HSE predicts that a S atom occupying an O lattice site (S_O) in zircon-type ScVO4 (1 in 24) has a substitution energy of 4.07 eV.